Simulation summary

With PBEsol, we obtain for In3P2Sb in Imm2 a bulk modulus of 57 GPa.
With PBE, we obtain for BaCaSn2O6 in P4/mmm a bulk modulus of 140 GPa.
Calculations on magnesium (Mg) in Fm-3m with MEAM (force field) yield a bulk modulus of 37 GPa. Experimentally, Mg (hcp, P63/mmc) has a bulk modulus of 36 GPa.
With PBEsol, we obtain for AgAu3 in Pm-3m (cell parameters taken from CuAu3) a bulk modulus of 239 GPa.